Computed values

silicon (111) surface, initially bare with a (2×2) adatom and rest-atom structure, with 3.9 × 10¹⁴ Br atoms/cm² adsorbed, lateral cell area of 1.53 nm²; HSE06//r2SCAN+rVV10 (remark: r2SCAN+rVV10 missed its lab check on level shifts); vacuum-level shift ΔE_vac from the unmodified surface, with the slab-interior potential as reference 0.51 eV
amorphous indium gallium oxide with an atomic In:Ga ratio of 1:5, O atom (neighbours Ga at 1.85 Å (which has 4 O), Ga at 1.87 Å (5 O), Ga at 1.93 Å (5 O)), quenched sample no. 3, free of defects; HSE06 ΔSCF on r2SCAN geometries (remark: not checked against measurements; a learned potential made the glass); O 1s BE shift vs. mean O BE of the defect-free film 0.08 eV
hexagonal InN (P63mc) in which S substitutes for 1.39% of the N (dopant concentration 4.5×10²⁰ cm⁻³), non-SOC calculation, ordered array of neutral impurities, host at its undoped r2SCAN lattice constants; TASK on r2SCAN geometries (remark: not checked against measurements); VBM energy of the doped crystal relative to the pristine VBM, after alignment at the host cores -0.024 eV; fraction of spectral weight preserved at the valence band edge 99 %; projection of the VBM state onto S 0.2 %; conduction-band shift ΔE_c relative to the undoped crystal, aligned at the host cores -0.015 eV; spectral weight P_Km(k) of the conduction band edge state 99 %; atom-projected weight of S at the conduction band edge E_C 0.5 %
parallel bilayer of GaSe-type InS on SnSe2 with its upper layer shifted 5/6 of the cell's long diagonal from AbC CaaC stacking, bottom-to-top lettering, capital letters mark anions, one common strained lattice for all layers, AbC AbbA registry at 1/3; r2SCAN+rVV10 (remark: not checked against measurements); energy relative to AbC AbbA stacking 50.83 meV per unit cell; spacing of the atomic planes bounding the van der Waals gap 3.509 Å; electrostatic potential jump from the vacuum below to the vacuum above 3.4 mV
short-circuited TiN(111)/HfO2(001)/TiN(111) capacitor with a polar Pca2_1 film and Ti-terminated electrodes, 8 cation planes thick, rock-salt TiN strained to fit the film, abrupt single-domain model, polarization counted from cubic fluorite, with 1/2 F added for each outermost cation at its top interface, polarized toward the top interface; PBEsol with a finer k-mesh on r2SCAN+rVV10 geometries (remark: the same calculation in HSE06 missed its lab check); n-type SBH (polarization away from the interface) 0.90 eV; electron SBH at the interface on the head side of the polarization vector 0.66 eV; hole Schottky barrier height with polarization pointing away from the interface 3.47 eV; hole SBH at the interface on the head side of the polarization vector 3.71 eV
a Ge vacancy near the interface of GeO2 on Ge(001), 2.1 Å into the Ge from interface 1, at a site bonded to 4 Ge, Fermi level at the VBM of Ge, against Ge; HISS (remark: one site in one model; includes a wider rearrangement of the stack; its rebonding leaves an atom further out short of a bond; not converged with the cell's size; not checked against measurements); formation energy of the defect with charge q = -4 6.01 eV
gaseous SiF2(NH3), name: amminedifluorosilicon; binary-encounter-Bethe (BEB) theory on G0W0 levels//ωB97X-D3(BJ) (remark: not checked against measurements); Maxwellian-averaged ionization rate coefficient at an electron temperature of 2 eV 2.9e-16 m³/s; Maxwellian-averaged ionization rate coefficient at an electron temperature of 3 eV 1.9e-15 m³/s; Maxwellian-averaged ionization rate coefficient at an electron temperature of 5 eV 1.1e-14 m³/s; Maxwellian-averaged ionization rate coefficient at an electron temperature of 10 eV 5.4e-14 m³/s
amorphous multicomponent oxide with In, Ga and Zn cations in a mole ratio of 2:3:1, Ga atom (bonded to 5 O; 3.68 Å from the defect) at an O vacancy holding one H (charge +1; as H on metal; the missing O was bonded to 1 In, 2 Ga and 1 Zn; nearest metals Ga at 2.0 Å, Zn at 2.1 Å, In at 2.3 Å, Ga at 2.4 Å and Ga at 3.4 Å); r2SCAN meta-GGA (remark: not checked against measurements; a learned potential made the glass; includes a lasting rearrangement of the glass; without the cell's charged background, about 0.2 eV higher per unit of positive charge; with the core hole its sign may differ); initial-state Ga 1s core-level binding energy shift relative to the Ga average in the defect-free film -0.14 eV; initial-state Ga 1s core-level shift (CLS) from the same atom's binding energy in the pristine structure 0.17 eV
the gas-phase protolysis TiClI3 + HCl → TiCl2I2 + HI; ωB97M-V//ωB97X-D3(BJ) (remark: this method missed its lab check on transition metals' reaction enthalpies); H(products) − H(reactants) at 298 K -14.3 kJ/mol; reaction Gibbs free energy (T = 100 °C, p = 1 bar) -18.0 kJ/mol; reaction Gibbs free energy (T = 200 °C, p = 1 bar) -19.4 kJ/mol; reaction Gibbs free energy (T = 300 °C, p = 1 bar) -20.8 kJ/mol; reaction Gibbs free energy (T = 400 °C, p = 1 bar) -22.2 kJ/mol
single Pb adatom on clean NiSi(010) (Pnma setting with b as the shortest axis); r2SCAN+rVV10 (remark: this method missed its lab check on barriers; probably depends on the cell's size; the thin slab distorts; the surface is metastable, as it has a lower form); hopping diffusion barrier along the second easiest direction 0.676 eV
Al(CH3)F(ads) → AlF(ads) + CH3(ads) on Pt(111); harmonic transition-state theory on rev-vdW-DF2 (remark: this method missed its lab check on barriers); log10 of the reverse rate coefficient in s⁻¹ per surface site at 300 °C, for unit coverages of the reacting species 8.7
the gas-phase oxidative addition Rh(C2H4)2(acac) + HF → RhH(C2H4)2(acac)F, acac: acetylacetonate; transition-state theory with Eckart tunneling on PBE0-D3(BJ)//ωB97X-D3(BJ) (remark: the same calculation in ωB97M-V missed its lab check on rates; may be far slower at low pressure); log10 of the bimolecular rate constant in cm³/(molecule·s) at 100 °C (high-pressure limit) -34.4; log10 of the bimolecular rate constant in cm³/(molecule·s) at 200 °C (high-pressure limit) -29.8; log10 of the bimolecular rate constant in cm³/(molecule·s) at 300 °C (high-pressure limit) -26.8; log10 of the bimolecular rate constant in cm³/(molecule·s) at 400 °C (high-pressure limit) -24.7
gallium nitride (GaN), platinum incorporated on the gallium sublattice (Pt_Ga), charge -1, spin 1, about C3v symmetry, nucleus: N with 3 Ga at 1.90 to 1.91 Å and 1 Pt at 2.18 Å, 2.18 Å from the atom with the most spin, mean of 3 alike; r2SCAN on HSE06 geometries; e²Qq/h (¹⁴N) 0.63 MHz; net unpaired spin inside the atomic Voronoi polyhedron 0.197 electrons
p(2×1)-O/Mo(110) with O at 0.5 ML in 3-fold hollow sites, one impact of a neutral 50 eV Ar atom, normal impact, in-plane distance from the aim point 0.72 Å for O (height 1.1 Å) and 0.97 Å for Mo (depth 0.1 Å), sample at 0 K, depths referenced to the topmost host atom, negative outward; r2SCAN molecular dynamics (remark: one trajectory, not a mean); depth of the projectile at t = 0.8 fs -4.34 Å; depth of the projectile at t = 5 fs -3.69 Å; depth of the projectile at t = 9.2 fs -3.04 Å; depth of the projectile at t = 13.6 fs -2.39 Å; depth of the projectile at t = 18.5 fs -1.76 Å; depth of the projectile at t = 26 fs -1.14 Å
transition state for conversion of WO(OH)3F and H2O into WO(OH)4 and HF by homogeneous vapor-phase protonolysis, on the singlet potential energy surface; ωB97X-D3(BJ); absolute value of the imaginary frequency 284 cm^-1; net charge of the first reactant fragment from Hirshfeld population analysis -0.03 e
As–As bonded As dangling bond with two further Ga back-bonds, close to the Al2O3-on-As-terminated GaAs(001) interface, 1.2 Å into the GaAs from interface 1, the upper As-terminated (001) face of GaAs against Al2O3, total charge 0, reaction: As-H → bare As + H in a nearby bond; RPBE (remark: one path at one site in one model; the products have a lower arrangement; not checked against measurements); reverse barrier 0.67 eV; reaction energy ΔE_r (E_FS − E_IS) 0.30 eV
α-PbO2-structured TiO2 with 1 Ti replaced by Gd and 1 O replaced by F in a cell of 16 formula units, lowest in energy of the arrangements tried, cell shape and volume relaxed, space group P1; r2SCAN+rVV10 (remark: not checked against measurements; the α-PbO2-type cell is partly reconstructed; the α-PbO2-type cell's phonons weren't tested); mean Ti–X distance (X = bonded atom) 1.939 Å; effective coordination number (ECoN) of Ti 5.4; mean Gd–X distance (X = bonded atom) 2.214 Å; effective coordination number (ECoN) of Gd 5.9
C-type yttrium oxide, germanium–silicon defect pair (Ge_Y–Si_Y), charge +2, C1 symmetry, local vibrational mode: the 3rd highest of 4 found about its light atoms; r2SCAN meta-GGA; fraction of the mode's kinetic energy localized on the defect's Si atom 0.41; fractional contribution to the mode's kinetic energy from the largest contributor of 3 oxygen atoms 1.69 Å from the defect's silicon 0.29; fractional contribution to the mode's kinetic energy from the 2nd largest contributor of 3 oxygen atoms 1.69 Å from the defect's silicon 0.12; fraction of the mode's kinetic energy on an O atom 1.69 Å from the defect's Si (3rd largest fraction among 3 such atoms) 0.08; vibration angle of the defect's Si atom from a ⟨100⟩ direction 17 deg
amorphous multicomponent oxide with In, Ga and Zn cations in a mole ratio of 1:2:1, H atom (neighbours Zn at 1.68 Å (which has 4 O), In at 2.02 Å (4 O); nearest O at 2.69 and 2.78 Å) at an O vacancy holding one H (charge 0; as H on metal; the missing O was bonded to 1 In, 1 Ga and 1 Zn; nearest metals Ga at 1.8 Å, Zn at 2.2 Å, In at 2.5 Å, Zn at 3.2 Å and Ga at 3.2 Å); LAK on r2SCAN geometries (remark: not checked against measurements; a learned potential made the glass; this form is never the stable one in HSE06); isotropic part of the ¹H hyperfine tensor 44.3 MHz; ¹H hyperfine coupling tensor principal component (smallest in magnitude) 39.4 MHz; A_mid(¹H) (hyperfine principal value of intermediate magnitude) 40.1 MHz; principal ¹H hyperfine coupling constant of greatest magnitude 53.5 MHz
N at the O site near the SiO2-on-GaN polar-face interfaces, 2.3 Å into amorphous SiO2 from interface 1 (Ga face, (0001), of GaN), site bonded to 2 Si; TASK (remark: one site in one model; the same calculation in HSE06 missed its lab check); thermodynamic charge transition level ε(0/-1) referenced to the GaN valence band maximum 1.18 eV
silicon carbide (SiC) (P6_3mc), molybdenum on the silicon sublattice at a threading edge dislocation with b = 1/3⟨11-20⟩, 4H form, slip vector 1/3⟨11-20⟩ on (1-100), line sense along [0001], best core structure found by energy, defect repeat distance along the line 10.1 Å; HSE06 on r2SCAN geometries (remark: not checked against measurements); ground-state charge of the core-segregated defect with E_F at the middle of the band gap 0.00 e; most stable charge state in the bulk with the Fermi level at mid-gap 0.00 e; ε(0/-1) − E_VBM,bulk at the core 1.59 eV; (+2/+1) transition level above the bulk valence band maximum for the defect in bulk material 0.53 eV; (+1/0) transition level above the bulk valence band maximum for the defect in bulk material 1.18 eV; (0/-1) transition level above the bulk valence band maximum for the defect in bulk material 3.06 eV
Zn4SeS3 (P-43m), interstitial Si, an ordered alloy; DD-RSH-CAM (remark: a lower state may be missing; the guest may have taken a host atom's site; this method missed its lab check); upper limit of the stable charge-state range 4 e; lowest stable net charge -2 e
bixbyite indium oxide, cadmium incorporated on the indium sublattice (Cd_In), charge 0, spin 1/2, on the In site with 6 O at a mean 2.19 Å, about C2 symmetry, nucleus: In with 6 O at 2.17 to 2.19 Å, 2.19 Å from the atom with the most spin, mean of 2 alike; r2SCAN on HSE06 geometries (remark: the isotropic part lacks core polarization); ¹¹⁵In isotropic hyperfine constant -68.4 MHz; anisotropic ¹¹⁵In hyperfine interaction constant b (A∥ = a + 2b) 1.19 MHz
nitrided SiO2 layer on (11-20)-oriented 4H-SiC, Si atom (bonded to 1 H at 1.80 Å and 4 C at 1.89 to 1.93 Å; bonded to the added H; 5.3 Å into the 4H-SiC from the interface) at interstitial H (charge -1; 6.8 Å into the 4H-SiC from the interface) in a stack; r2SCAN ΔSCF on HSE06 geometries (remark: atoms' shifts narrowly missed their lab check; one small model of the interface; the frozen core made Si's shifts 12% too large in test molecules); Si 2p core-level shift relative to the same atom in the defect-free structure -0.55 eV
reactant complex of the gas-phase protolysis TaH2Cp2(OH) + H2O → TaHCp2(OH)2 + H2, 2S+1 = 1; ωB97X-D3(BJ); r(Ta–H) of the scissile bond 1.77 Å; Ta-H Mayer bond order (bond broken by the reaction) 0.94; r(H–O) of the scissile bond 0.99 Å; H-O Mayer bond order (bond broken by the reaction) 0.96; r_Ta–O (bond formed during the reaction) 3.72 Å; Ta-O Mayer bond order (bond formed by the reaction) 0.05
the reaction Mo(NH2)(CO)4* → Mo(NH2)(CO)3* + CO* on Mo/N-terminated β-Mo2N(001); harmonic transition-state theory on RPBE//rev-vdW-DF2 (remark: a ligand is bound by another atom than usual; the barrier may be far too high, as the path may not begin at the reactant's lowest pose); 200 °C forward rate constant, log10(k/s⁻¹) 9.2; 300 °C forward rate constant, log10(k/s⁻¹) 10.0; 400 °C forward rate constant, log10(k/s⁻¹) 10.6
amorphous multicomponent oxide with In, Ga and Zn cations in a mole ratio of 1:3:2, O atom (bonded to 2 Ga and 1 Zn; 2.61 Å from the defect) at interstitial H (charge -1; as a hydroxyl; nearest metals Ga at 2.3 Å, Zn at 2.4 Å, Zn at 2.7 Å, In at 2.8 Å and Ga at 2.8 Å); r2SCAN meta-GGA (remark: not checked against measurements; a learned potential made the glass; metals trap two of the electrons, and in HSE06 such forms are almost never as stable as charge +1; includes a lasting rearrangement of the glass; without the cell's charged background, about 0.2 eV higher per unit of positive charge; with the core hole its sign may differ); initial-state O 1s core-level binding energy shift relative to the O average in the defect-free film 0.09 eV; initial-state O 1s core-level shift (CLS) from the same atom's binding energy in the pristine structure 0.11 eV
Rh(100) + 13.9 S/nm² (adsorbed on the bare surface), removal of one surface atom as Rh(g), lateral cell area of 1.15 nm²; r2SCAN+rVV10 (remark: not checked against measurements; a rebuilt layer, which a real surface needn't reach; an upper bound; r2SCAN+rVV10's magnetism here may be an artefact); energy cost of removal at the easiest site found, with any ligands abstracted from the surface 6.29 eV
amorphous In-Zn oxide (In:Zn = 5:1), In atom (bonded to 5 O; 2.85 Å from the defect) at interstitial H (charge +1; as a hydroxyl; nearest metals In at 2.5 Å, In at 2.6 Å, In at 2.7 Å, In at 2.8 Å and Zn at 2.9 Å); r2SCAN meta-GGA (remark: such values missed their lab check, which had only other elements; a learned potential made the glass); ¹¹⁵In nuclear quadrupole coupling constant (C_Q) 300 MHz; η (EFG) 0.85
cadmium telluride (CdTe), ruthenium incorporated on the cadmium sublattice (Ru_Cd), charge +2, atom: Cd with 4 Te at 2.81 to 2.97 Å, 4.6 Å from the defect; r2SCAN meta-GGA; ground-state Bader charge of Cd 0.59 e; shift in the QTAIM atomic charge of Cd from its value in the defect-free crystal -0.01 e
interstitial hydrogen near the interface between amorphous La2O3 and the underlying amorphous HfO2, z = 5.3 Å into a-La2O3 (z = 0 at interface 2), bonding neighbors: q = +1, 1 La + 1 O, and q = -1, 3 La; HISS (remark: one site in one model; shallow levels aren't counted; includes a wider rearrangement of the stack); thermodynamically stable charge state with E_F at the valence band maximum of amorphous La2O3 1 e; most stable charge state when E_F lies at the CBM of a-La2O3 -1 e
(111) face of bare aluminum, ordered monolayer of the phosphonic acid C7H9O3P (R-PO(OH)2 → RPO3H* + ½ H2, R = benzyl), packing density 4.84 molecules/nm², 2 per supercell; optB88-vdW on rev-vdW-DF2 geometries (remark: not checked against measurements; a thicker slab binds a little more weakly); ΔE_rxn per molecule (vs uncoated surface + gas, negative if favourable) -2.97 eV